Simulation summary

Compound & System & Theory & Remark & Mean static electronic polarizability [Å³] \\
\hline
gaseous Si(OH)(OEt) & name: ethoxo(hydroxo)silicon & ωB97M-V without VV10//ωB97X-D3(BJ) & not checked against measurements & 9.47 \\
gaseous Te(iPr)2 & name: diisopropyltellurium & ωB97M-V without VV10//ωB97X-D3(BJ) & not checked against measurements & 17.9 \\